Computed values

4H-SiC (P6$_3$mc), under biaxial strain of -1% in the (0001) plane; GFN1-xTB (tight binding); directional harmonic mean hole mass ⟨1/m$_h$*⟩⁻¹: 1.029 mₑ; strain energy: 3.533 meV atom⁻¹; ⟨σ$_∥$⟩ (tension positive): -5.089 GPa [observed: unstrained SiC (4H, P63mc): hole mass 1 m_e (300 K)]
Mn$_3$Fe$_3$Sn$_2$ (P$\bar{6}$m2), under biaxial strain of +3% in the (0001) plane; DFT-r2SCAN (remark: doubtful: the cell may not be fully relaxed); DOS within ~0.2 eV of E$_F$: 0.694 states/eV per atom; electron spin polarization in an energy window around E$_F$: -38.55 %; largest atomic spin magnetic moment: 3.531 μB
wurtzite MgO, at 6 GPa; PW91; effective mass of electrons: 0.36 mₑ
CaPdCdGa$_2$ (P4/nmm); MACE-MPA-0 (machine-learned potential); second-order elastic constant C$_{44}$: 24.18 GPa